DFT results

- W2Al2S7O (Imm2): AM05 (remark: doubtful) electronic density of states near the Fermi level (within about 0.4 eV) 0.303 states/eV per atom
- V2MnRu3 (P4/mmm): PBEsol (remark: not the ground state) electronic density of states near the Fermi level (within about 0.4 eV) 0.952 states/eV per atom, electron spin polarization in an energy window around EF 23.90 %, maximum site-projected spin moment 3.404 μ_B
- Y2ScPt6Pd3 (C2/m): LDA electronic density of states near the Fermi level (within about 0.4 eV) 0.698 states/eV per atom
- Mo8Si3Ge (P422): r2SCAN electronic density of states near the Fermi level (within about 0.4 eV) 0.720 states/eV per atom, ω_max(Γ) of the simulation cell 471.5 cm-1, Mo2Si–Mo2Ge mixing energy (I4/mcm endmembers as reference) 5.643 meV atom⁻¹